Simulation summary

## bare RuAl(110), In atom (in ClIn; bonded to Cl, and to 2 Ru of the surface) of reacted InCl3 (split into ClIn (on Ru) and 2 × Cl (on Al and Ru)), coverage 1.00 per nm²
RPBE ΔSCF on r2SCAN+rVV10 geometries results
remark: not checked against measurements; other products may be lower
ΔEB(In 3d5/2) relative to In bound to 3 Cl in InCl3(g), with the adsorbate-free work function φ added to the Fermi-referenced EB: -4.64 eV

## a shorted capacitor of polar (Pca21) Hf0.5Zr0.5O2 (001) between Mo(110) electrodes, 8 cation planes thick, ordered alloy, bcc Mo strained to fit the film, abrupt single-domain model, polarization counted from cubic fluorite, with 1/2 F added for each outermost cation at its top interface, polarized away from the top interface, planes counted from the interface that the polarization points away from
r2SCAN+rVV10 results
remark: not checked against measurements
average cation charge from Bader analysis in cation layer 7: 2.66 e
average cation charge from Bader analysis in cation layer 8: 2.27 e

## AlSb, nitrogen dopant on an antimony site
r2SCAN+rVV10 with HSE06 band edges results
remark: a charge may not be stable
lowest stable net charge: -2 e

## CHNH2(a) → CHNH(a) + H(a) on Ti5Si3(0001)-Si/Ti
rev-vdW-DF2 results
remark: not checked against measurements; the program warned about an electronic state
energy of reaction with all species adsorbed separately: -1.74 eV